DFT results

Q: What does r2SCAN+rVV10 give for an isolated slab of 6 cation layers cleaved from bulk brookite TiO₂ parallel to (001) (Miller indices based on a 9.2 × 5.4 × 5.1 Å unit cell, each surface carrying 2 extra O in peroxide form per 50 Å² cell) (remark: not checked against measurements)?
A: The spacing between cation layers 1 and 2 (counted from the face with the higher vacuum level) is 2.582 Å, the spacing between cation layers 2 and 3 (counted from the face with the higher vacuum level) is 2.558 Å, the spacing between cation layers 3 and 4 (counted from the face with the higher vacuum level) is 2.563 Å, the spacing between cation layers 4 and 5 (counted from the face with the higher vacuum level) is 2.554 Å and the spacing between cation layers 5 and 6 (counted from the face with the higher vacuum level) is 2.591 Å.

Task: estimate the r2SCAN+rVV10 result for a T-phase (P42/nmc) Hf₀.₅Zr₀.₅O₂ (001) film with 2 layers of metal ions and vacuum on both sides (3.6 × 3.6 × 5.2 Å cell setting, Hf/Zr ordered in alternate layers, 2 O removed per 26 Å² of each surface and 2 F added per atom removed) (remark: not checked against measurements; the film left that phase as it relaxed, and what it became depends on the search).
Answer: spacing between cation layers 1 and 2 (counted from the surface, mean of both faces) 2.702 Å

Q: What does r2SCAN+rVV10 give for a free-standing (010) film of 6 cation layers cut from polar orthorhombic (Pca21) ZrO2 (polar axis c, with 1 NH3 taken up on each face per 27 Å² cell) (remark: not checked against measurements)?
A: The spacing between cation layers 1 and 2 (counted from the surface, mean of both faces) is 2.284 Å, the spacing between cation layers 2 and 3 (counted from the surface, mean of both faces) is 2.712 Å and the spacing between cation layers 3 and 4 (counted from the surface, mean of both faces) is 2.339 Å.

Task: estimate the r2SCAN+rVV10 result for a T-phase (P42/nmc) HfO₂ (112) film with 10 layers of metal ions and vacuum on both sides (hkl relative to a 3.6 Å × 3.6 Å × 5.2 Å cell, unpassivated) (remark: not checked against measurements; the film left that phase as it relaxed, and what it became depends on the search).
Answer: spacing between cation layers 1 and 2 (counted from the surface, mean of both faces) 1.304 Å, spacing between cation layers 2 and 3 (counted from the surface, mean of both faces) 2.201 Å, spacing between cation layers 3 and 4 (counted from the surface, mean of both faces) 1.500 Å, spacing between cation layers 4 and 5 (counted from the surface, mean of both faces) 2.086 Å and spacing between cation layers 5 and 6 (counted from the surface, mean of both faces) 1.544 Å

Task: estimate the r2SCAN+rVV10 result for a free-standing (01-11) film of 6 cation layers cut from hexagonal (P-3m1) La2O3 (2×1 slab supercell, top and bottom each binding 5 H₂O per 55 Å² cell, (hkl) in the 3.9 × 3.9 × 6.1 Å setting) (remark: not checked against measurements).
Answer: spacing between cation layers 1 and 2 (counted from the surface, mean of both faces) 3.041 Å, spacing between cation layers 2 and 3 (counted from the surface, mean of both faces) 3.017 Å and spacing between cation layers 3 and 4 (counted from the surface, mean of both faces) 2.954 Å

Q: What does r2SCAN+rVV10 give for a free-standing fluorite (Fm-3m) CeO₂(111) slab with 5 cation layers (nothing adsorbed on either face) (remark: not checked against measurements)?
A: The spacing between cation layers 1 and 2 (counted from the surface, mean of both faces) is 3.111 Å and the spacing between cation layers 2 and 3 (counted from the surface, mean of both faces) is 3.135 Å.

Task: estimate the r2SCAN+rVV10 result for a free-standing (100) film of 3 cation layers cut from θ (C2/m) Al2O3 (indexed on a 11.8 × 2.9 × 5.6 Å cell, bare) (remark: not checked against measurements).
Answer: spacing between cation layers 1 and 2 (counted from the face with the higher vacuum level) 2.961 Å and spacing between cation layers 2 and 3 (counted from the face with the higher vacuum level) 2.844 Å

Task: estimate the r2SCAN+rVV10 result for an unsupported 4-cation-layer slab model of the rutile (P42/mnm) SnO₂ (100) surface (nothing adsorbed on either face) (remark: not checked against measurements).
Answer: spacing between cation layers 1 and 2 (counted from the surface, mean of both faces) 2.400 Å and spacing between cation layers 2 and 3 (counted from the surface, mean of both faces) 2.376 Å